Computed values

When interstitial H near the interface of Si<sub>0.5</sub>Ge<sub>0.5</sub> strained to Si(001) (1.4 Å into Si, measured from interface 1, 2 Si bonds (q = +1), 1 Si bonds (q = -1)) is calculated with r²SCAN (remark: one site in one model; one charge is only metastable; the same calculation in HSE06 missed its lab check), the transition level above valence band of Si0.5Ge0.5 (0/-1) is -0.15 eV.
We ran HSE06 on a near-interface Si dangling bond with two Si and one Ge back-bonds in the HfO<sub>2</sub>/SiO<sub>2</sub>/Si-strained Si<sub>0.5</sub>Ge<sub>0.5</sub>(001) stack (in Si<sub>0.5</sub>Ge<sub>0.5</sub>, 0.6 Å from interface 4 (lower (001) face of Si<sub>0.5</sub>Ge<sub>0.5</sub>, against SiO<sub>2</sub>)) (remark: one site in one model; one charge is only metastable; this method failed its lab check on Si and SiC) and found that its transition level above valence band of Si0.5Ge0.5 (+1/0) is -0.37 eV, its transition level below conduction band of Si0.5Ge0.5 (+1/0) is 1.11 eV, its transition level above valence band of amorphous HfO2 (+1/0) is 3.37 eV, its transition level below conduction band of amorphous HfO2 (+1/0) is 2.19 eV, its transition level above valence band of amorphous SiO2 (+1/0) is 3.92 eV and its transition level below conduction band of amorphous SiO2 (+1/0) is 3.55 eV.
We ran HSE06 on a germanium dangling bond with two Si back-bonds and one Ge back-bond near the SiO<sub>2</sub>/Si<sub>0.5</sub>Ge<sub>0.5</sub>(001) interface, Si<sub>0.5</sub>Ge<sub>0.5</sub> relaxed (z = 0.9 Å into Si<sub>0.5</sub>Ge<sub>0.5</sub>, with z = 0 at interface 1) (remark: one site in one model; this method failed its lab check on Si and SiC) and found that its transition level above valence band of Si0.5Ge0.5 (0/-1) is 0.30 eV.